Calculated properties

slab model of the orthorhombic Pca21 Hf0.5Zr0.5O2 (111) surface (free-standing, 6 cation layers), polar axis c, Hf and Zr in alternate planes, with 1 × (OH⁻ added on the positive face and H⁺ added on the negative face), doped with 1 Ge for Hf per 45 Å² cell, dopants in the outermost cation layer at the polarization's negative face | LDA on r2SCAN+rVV10 geometries (remark: the same calculation in r2SCAN+rVV10 missed its lab check; includes a lasting rearrangement of the host) | Ge dopant segregation energy referenced to the mid-film position, negative for favorable segregation: -0.586 eV per Ge